rev-vdW-DF2 gives the band of the wag of GeH2 bonded to Ge (mixed with the wag of H bonded to Ge and Si; the higher in wavenumber of 2 such; one mode per cell) at the reacting site after the step Ge2H6(g) → Ge2H5* + H* (at the two atoms of one dimer (bare Si and bare Ge)) on clean Si(001)-(2×1) surface (lateral cell size 2.4 nm²) (remark: the product may have lower forms) a harmonic vibrational frequency of 713 cm⁻¹.

rev-vdW-DF2 predicts that the band of the symmetric N-C stretch of CH3 bonded to N (the higher in wavenumber of 2 such; 3 modes per cell) at the reacting site after the step Hf(NMe2)4 → Hf(NMe2)3* + NMe2* on uncovered AlN(10-10) (lateral cell size 0.9 nm²) (remark: the product may have lower forms) has an intensity-weighted harmonic frequency ΣI_iω_i/ΣI_i of 926 cm⁻¹.

r2SCAN+rVV10 gives the band of the symmetric Mo-Si stretch of SiH bonded to three Mo (one mode per cell) at the reacting site before the step SiH3* → SiH2* + H* (earlier: SiH4 dissociates at its bond to H) on clean Mo(110) surface (lateral cell size 1.1 nm²) (remark: such values missed their lab check in r2SCAN+rVV10) a harmonic vibrational frequency of 371 cm⁻¹ and an ω_harm (D in place of H) of 356 cm⁻¹.

DFT-PBEsol predicts that the band of the symmetric Si-C stretch of CH3 bonded to Si (mixed with the symmetric Si-O stretch of O bonded to two Si; one mode per cell) at the reacting site after the step O-H* + SiMe3(NMe2) → O-SiMe3* + HNMe2 on α-quartz SiO2(0001) surface with 9.7 geminal silanols/nm² (lateral cell size 1.4 nm²) (remark: such values missed their lab check in r2SCAN+rVV10; the product may have lower forms; less sure, as it couples to atoms that were held) has a harmonic vibrational frequency of 588 cm⁻¹.

DFT-r2SCAN predicts that a defect pair of a C-for-O substitution and a Ga-for-Hf substitution in HZO (space group Pc) (polar orthorhombic phase, Hf and Zr in alternate (001) planes, charge +1, at a 4-fold site of O, C1 symmetry, local vibrational mode: the highest of 2) (remark: its lab check passed, but had no case like this) has a harmonic frequency of 939 cm⁻¹, a harmonic vibrational wavenumber after ¹²C → ¹³C isotopic substitution of the defect's C of 914 cm⁻¹ and a harmonic wavenumber after ¹⁶O → ¹⁸O isotopic substitution of one oxygen atom 1.45 Å from the defect's carbon of 929 cm⁻¹.

DFT-PBEsol predicts that a defect pair of a Nb-for-W substitution and a H interstitial defect in 2H-tungsten disulphide (space group P6_3/mmc) (2H polytype, at the measured lattice, charge 0, C2v symmetry, local vibrational mode: the 2nd highest of 5) has a harmonic frequency of 1582 cm⁻¹.

DFT-PBEsol predicts that the band of the N-H stretch of hydrogen-bonded NH bonded to two Si (one mode per cell) at the reacting site before the step O-H* + Hf(NMe2)4 → O-Hf(NMe2)3* + HNMe2 on β-phase Si3N4 (0001) surface with areal densities of 6.0 OH/nm² and 6.0 NH/nm² (lateral cell size 1.5 nm²) (remark: such values missed their lab check in r2SCAN+rVV10) has a harmonic vibrational frequency of 3221 cm⁻¹.

r2SCAN+rVV10 predicts that the band of the Ga-O stretch of O bonded to Ga and W (mixed with the W-O stretch of O bonded to Ga and W; one mode per cell) at the reacting site after the step O-WF5* + H2O → O-WF4(OH)* + HF (earlier: WF6 binds at O-H and loses F as HF) on amorphous InGaZnO4 with 6.9 OH/nm² (lateral cell size 1.2 nm²) (remark: such values missed their lab check in r2SCAN+rVV10; one small patch, and a learned potential made the glass; the product may have lower forms; less sure, as it couples to atoms that were held) has a harmonic vibrational frequency of 462 cm⁻¹ and an ω_harm (D in place of H) of 449 cm⁻¹.

rev-vdW-DF2 predicts that the band of the symmetric C-H stretch of CH3 bonded to Si (3 modes per cell) at the reacting site before the step O-SiMe3* + AlMe3 → O-AlMe2* + SiMe4 (earlier: SiMe3(NMe2) binds at O-H and loses NMe2 as HNMe2) on hydroxylated (0001) surface of α-Al2O3 at a bridging OH coverage of 15.3 nm⁻² (lateral cell size 1.4 nm²) (remark: such values missed their lab check in r2SCAN+rVV10) has an intensity-weighted harmonic frequency ΣI_iω_i/ΣI_i of 2922 cm⁻¹.

DFT-PBEsol predicts that the band of the Hf-O stretch of OH bonded to Hf and In (mixed with the In-O stretch of OH bonded to Hf and In; one mode per cell) at the reacting site after the step O-H* + HfCl4 → O-HfCl3* + HCl on hydroxyl-terminated bixbyite In2O3(111) with 3.4 bridging OH groups per square nanometer (lateral cell size 1.8 nm²) (remark: such values missed their lab check in r2SCAN+rVV10; the product may have lower forms) has a harmonic vibrational frequency of 427 cm⁻¹.

r2SCAN+rVV10 predicts that a loss peak (mostly the C-H stretch of CH3 bonded to N; the highest in wavenumber of 3 such) in the infrared difference spectrum (after less before, reacting groups only, field normal to the surface, 20 cm-1 line width) of the step NMe2* → MeN=CH2* + H* (earlier: NMe2 is adsorbed alone) on clean Ru(0001) surface (lateral cell size 1.0 nm²) (remark: such values missed their lab check in r2SCAN+rVV10; the product may have lower forms) has a harmonic vibrational frequency of 2983 cm⁻¹.

PBEsol at r2SCAN's lattice gives a defect pair of an O-for-P substitution and a H interstitial defect in gallium(III) phosphide (charge 0, C3v symmetry, local vibrational mode: the 2nd highest of 4, shared by the defect's O and H, 2-fold degenerate) (remark: the cell may be too small) a vibrational wavenumber in the harmonic approximation using a cell with 64 sites and a single k point of 497 cm⁻¹.